Simulation summary

formula  symmetry  theory  bulk modulus [GPa]
Pr2MgIr2  Immm  r2SCAN  89
Y2MnCo2  Immm  r2SCAN  82